Simulation summary

α-quartz SiO₂ (space group P3₂21, #154), complex formed by Hf at the Si position and interstitial F, net magnetization 0 μB (q = +1), 1 μB (q = 0), metastable geometry for q = 0 | HSE (remark: it has rearranged away from the named sites; the same atoms are lower as another defect) | configuration-coordinate difference ΔQ between the q = +1 and q = 0 equilibrium geometries 19.25 amu^½ Å | maximum atomic displacement between charge states +1 and 0 1.35 Å
Mo vacancy (V_Mo) close to the interface between h-BN and the underlying monolayer MoS₂, 3.1 Å into the 2D MoS₂ monolayer from interface 2, 6 S nearest neighbours | HSE06+D3(BJ) (remark: one site in one model; includes a wider rearrangement of the stack; the carrier is trapped on other atoms nearby; not converged with the cell's size; a broken-symmetry spin state; this method missed its lab check) | configuration-coordinate difference ΔQ between the 0 and -1 charge states 0.7 amu^½ Å
HfO2 (space group Pca21), N on O's site, on the O site with 4 Hf neighbours at a mean 2.18 Å, net spin 1 μB at charge 0 and 0 μB at charge -1, in a metastable form at charge 0 | DD-r2SCAN | configuration-coordinate difference ΔQ between the q = 0 and q = -1 equilibrium geometries 3.33 amu^½ Å | maximum atomic displacement between charge states 0 and -1 0.13 Å
O at an interstitial site near the interface between the MoS₂ monolayer and its amorphous HfO₂ overlayer, 0.4 Å into the monolayer MoS2 from interface 1, bonded to 3 Hf at charge +1, bonded to 3 Hf at charge -2 | HSE06+D3(BJ) (remark: one site in one model; includes a wider rearrangement of the stack; the defect moves or rebonds away from this site; not converged with the cell's size; its depth differs with its charge; this method missed its lab check; includes rebonding) | configuration-coordinate difference ΔQ between the 0 and -2 charge states 16.7 amu^½ Å
diamond (C), S substitutional, total spin moment of 0 μB in the 0 charge state and 1 μB in the -1 charge state | r²SCAN (remark: one charge would lose its carrier to a band) | configuration-coordinate difference ΔQ between the q = 0 and q = -1 equilibrium geometries 0.55 amu^½ Å | maximum atomic displacement between charge states 0 and -1 0.07 Å
alpha-Al2O3 (space group R-3c), Ga on Al's site next to a vacancy of O, net spin 1 μB at charge +1 and 0 μB at charge 0 | DD-r2SCAN (remark: one charge is never the lowest (negative U)) | configuration-coordinate difference ΔQ between the q = +1 and q = 0 equilibrium geometries 4.15 amu^½ Å | maximum atomic displacement between charge states +1 and 0 0.47 Å
diamond cubic Si, complex formed by an Au substitutional and a Bi substitutional, net magnetization 3 μB (q = +1), 2 μB (q = 0), metastable geometry for q = 0 | r²SCAN (remark: the spin is unsure) | configuration-coordinate difference ΔQ between the q = +1 and q = 0 equilibrium geometries 2.22 amu^½ Å | maximum atomic displacement between charge states +1 and 0 0.11 Å
missing O atom near the interface of amorphous HfO₂ with amorphous Al₂O₃, layer: amorphous Al₂O₃, distance from interface 1: 0.9 Å, bonded atoms: 2 Al + 1 Hf | HSE (remark: one site in one model; a lower structure may be missing; this method missed its lab check; includes rebonding) | configuration-coordinate difference ΔQ between the +2 and 0 charge states 18.3 amu^½ Å
β-Si3N4 (space group P63/m), B on Si's site next to a vacancy of N, on the N site with 3 Si neighbours at a mean 1.73 Å, net spin 0 μB at charge +2 and 1 μB at charge +1 | DD-r2SCAN (remark: one charge is never the lowest (negative U)) | configuration-coordinate difference ΔQ between the q = +2 and q = +1 equilibrium geometries 3.94 amu^½ Å | maximum atomic displacement between charge states +2 and +1 0.50 Å
wurtzite GaN (space group P6₃mc, #186), complex formed by In at the Ga position and a vacancy on the Ga sublattice, total spin moment of 2 μB in the +1 charge state and 3 μB in the 0 charge state | r²SCAN (remark: the same atoms are lower as another defect; may be a broken-symmetry spin state; the spin is unsure) | configuration-coordinate difference ΔQ between the q = +1 and q = 0 equilibrium geometries 1.25 amu^½ Å | maximum atomic displacement between charge states +1 and 0 0.09 Å
wurtzite AlN (space group P63mc), Cr on Al's site, net spin 1 μB at charge +2 and 2 μB at charge +1 | HSE | configuration-coordinate difference ΔQ between the q = +2 and q = +1 equilibrium geometries 0.80 amu^½ Å | maximum atomic displacement between charge states +2 and +1 0.07 Å
interstitial Si near the interface of HfO2/SiO2 on Si(001), 1.7 Å into the amorphous SiO2 from interface 2, the first interface of SiO2 with HfO2, bonded to 2 O at charge +2, bonded to 3 O + 1 Si at charge 0 | HSE (remark: one site in one model; one charge is only metastable; includes a wider rearrangement of the stack; not converged with the cell's size; this method missed its lab check; includes rebonding) | configuration-coordinate difference ΔQ between the +2 and +1 charge states 6.2 amu^½ Å
zinc-blende InP (space group F4̄3m, #216), Na at the In position, total spin moment of 0 μB in the 0 charge state and 1 μB in the -1 charge state | DD-r2SCAN (remark: the spin is unsure) | configuration-coordinate difference ΔQ between the q = 0 and q = -1 equilibrium geometries 11.22 amu^½ Å | maximum atomic displacement between charge states 0 and -1 1.01 Å
4H-SiC (space group P6₃mc, #186), complex formed by vanadium at the Si position and a vacancy on the C sublattice, on the hexagonal C and hexagonal Si sites, magnetic moment 1 μB in the +2 charge state and 2 μB in the +1 state, metastable configuration at charge +2 | HISS | configuration-coordinate difference ΔQ between the q = +2 and q = +1 equilibrium geometries 0.90 amu^½ Å | maximum atomic displacement between charge states +2 and +1 0.09 Å
m-ZrO₂, Pd at the Zr position, total spin moment of 1 μB in the +1 charge state and 0 μB in the 0 charge state | r²SCAN (remark: the same atoms are lower as another defect) | configuration-coordinate difference ΔQ between the q = +1 and q = 0 equilibrium geometries 2.00 amu^½ Å | maximum atomic displacement between charge states +1 and 0 0.13 Å
N on O's site near the interface of amorphous HfO2 on amorphous InGa3Zn2O8, 1.5 Å into the amorphous InGa3Zn2O8 from interface 1, at a site bonded to 2 Ga + 1 Hf | HSE (remark: one site in one model; a metastable level; the glass itself may hold the carrier; includes a wider rearrangement of the stack; not converged with the cell's size; an unsure charge correction; this method missed its lab check; includes rebonding) | configuration-coordinate difference ΔQ between the +2 and +1 charge states 49.4 amu^½ Å
wurtzite ZnO, complex formed by In at the Zn position and interstitial H, net magnetization 1 μB (q = +1), 0 μB (q = 0), metastable geometry for q = 0 | DD-r2SCAN (remark: one charge is never the lowest (negative U); the pair isn't bound at some charges) | configuration-coordinate difference ΔQ between the q = +1 and q = 0 equilibrium geometries 2.51 amu^½ Å | maximum atomic displacement between charge states +1 and 0 0.29 Å
β-Ga2O3 (space group C2/m), K on Ga's site, on the Ga site with 6 O neighbours at a mean 2.00 Å, net spin 1 μB at charge +1 and 0 μB at charge 0 | DD-r2SCAN (remark: the same atoms are lower as another defect) | configuration-coordinate difference ΔQ between the q = +1 and q = 0 equilibrium geometries 2.58 amu^½ Å | maximum atomic displacement between charge states +1 and 0 0.19 Å
O vacancy in the near-interface region of amorphous Al₂O₃ on a single WSe₂ layer, distance to interface 1 = 5.8 Å, in a-Al₂O₃, Al coordination number 4 | HSE06+D3(BJ) (remark: one site in one model; a metastable level; this method missed its lab check; includes rebonding) | configuration-coordinate difference ΔQ between the +1 and 0 charge states 7.3 amu^½ Å
hexagonal La2O3 (space group P-3m1), Bi on La's site, net spin 0 μB at charge +2 and 1 μB at charge +1 | HISS (remark: one charge is never the lowest (negative U)) | configuration-coordinate difference ΔQ between the q = +2 and q = +1 equilibrium geometries 12.71 amu^½ Å | maximum atomic displacement between charge states +2 and +1 1.15 Å
zinc substituting for hafnium near the interface of amorphous HfO₂ on amorphous InGaZn₄O₇, distance to interface 1 = 5.9 Å, in a-HfO₂, O coordination number 6 | HSE (remark: one site in one model; a metastable level; includes a wider rearrangement of the stack; involves a charge at which the stack's own anions bond to each other; not converged with the cell's size; this method missed its lab check; includes rebonding) | configuration-coordinate difference ΔQ between the 0 and -1 charge states 33.8 amu^½ Å
tetragonal GeO₂, Os at the Ge position, total spin moment of 0 μB in the +2 charge state and 1 μB in the +1 charge state | DD-r2SCAN (remark: a lower electronic state was found) | configuration-coordinate difference ΔQ between the q = +2 and q = +1 equilibrium geometries 0.94 amu^½ Å | maximum atomic displacement between charge states +2 and +1 0.06 Å
H_i near the a-HfO₂/a-SiO₂ interface, d = 3.4 Å from interface 1 into a-SiO₂, bonding: 1 O (q = +1), 1 Si (q = -1) | HSE (remark: one site in one model; this method missed its lab check; includes rebonding) | configuration-coordinate difference ΔQ between the +1 and -1 charge states 14.9 amu^½ Å
interstitial O near the interface of amorphous Al2O3 on amorphous InGaZn4O7, 5.7 Å into the amorphous InGaZn4O7 from interface 1, bonded to 1 Ga + 2 Zn at charge +1, bonded to 3 Ga at charge -2 | HSE (remark: one site in one model; the glass itself may hold the carrier; includes a wider rearrangement of the stack; the defect moves or rebonds away from this site; not converged with the cell's size; its depth differs with its charge; this method missed its lab check; includes rebonding) | configuration-coordinate difference ΔQ between the 0 and -2 charge states 29.2 amu^½ Å
zinc-blende BN, Mn at the B position, total spin moment of 4 μB in the 0 charge state and 5 μB in the -1 charge state | HSE | configuration-coordinate difference ΔQ between the q = 0 and q = -1 equilibrium geometries 0.64 amu^½ Å | maximum atomic displacement between charge states 0 and -1 0.07 Å
c-In₂O₃, complex formed by Ga at the In position and a vacancy on the In sublattice, In sites with 6 O ligands, mean bond length 2.19 Å, and 6 O ligands, mean bond length 2.19 Å, net spin moment 0 μB when the charge is -1 and 1 μB when it is -2, metastable geometry at charge -1 | HSE (remark: one charge is never the lowest (negative U)) | configuration-coordinate difference ΔQ between the q = -1 and q = -2 equilibrium geometries 5.86 amu^½ Å | maximum atomic displacement between charge states -1 and -2 0.89 Å
In_i near the a-Al₂O₃/a-InGa₃Zn₂O₈ interface, interface 1, 1.7 Å into a-InGa₃Zn₂O₈, charge +3: bonded to 5 O, charge +1: bonded to 3 O + 1 Zn | HSE (remark: one site in one model; the glass itself may hold the carrier; includes a wider rearrangement of the stack; not converged with the cell's size; this method missed its lab check; includes rebonding) | configuration-coordinate difference ΔQ between the +3 and +1 charge states 30.2 amu^½ Å
O_i near the a-Al₂O₃/a-In₃GaZn₂O₈ interface, 2.4 Å into amorphous In₃GaZn₂O₈ from interface 1, bonded to 2 Ga + 1 O at charge +2 and to 2 Ga + 1 Zn at charge -2 | HSE (remark: one site in one model; a metastable level; the glass itself may hold the carrier; the defect moves or rebonds away from this site; its depth differs with its charge; this method missed its lab check; includes rebonding) | configuration-coordinate difference ΔQ between the 0 and -1 charge states 18.0 amu^½ Å
zinc-blende ZnTe, Cu at the Zn position, total spin moment of 1 μB in the 0 charge state and 0 μB in the -1 charge state | DD-r2SCAN | configuration-coordinate difference ΔQ between the q = 0 and q = -1 equilibrium geometries 1.91 amu^½ Å | maximum atomic displacement between charge states 0 and -1 0.06 Å
InGaZnO₄ (indium gallium zinc oxide) (space group P2/m, #10), complex formed by a Zn-on-Ga antisite defect and a vacancy on the Ga sublattice, cation-ordered cell, M = 2 μB at charge 0, M = 1 μB at charge -1 | DD-r2SCAN | configuration-coordinate difference ΔQ between the q = 0 and q = -1 equilibrium geometries 5.31 amu^½ Å | maximum atomic displacement between charge states 0 and -1 0.92 Å
rutile SnO₂, Tc at the Sn position, total spin moment of 2 μB in the +1 charge state and 3 μB in the 0 charge state | HSE | configuration-coordinate difference ΔQ between the q = +1 and q = 0 equilibrium geometries 1.30 amu^½ Å | maximum atomic displacement between charge states +1 and 0 0.09 Å
zinc-blende GaP (space group F4̄3m, #216), interstitial Ga, total spin moment of 1 μB in the 0 charge state and 0 μB in the -1 charge state | DD-r2SCAN (remark: one charge is never the lowest (negative U)) | configuration-coordinate difference ΔQ between the q = 0 and q = -1 equilibrium geometries 3.43 amu^½ Å | maximum atomic displacement between charge states 0 and -1 0.33 Å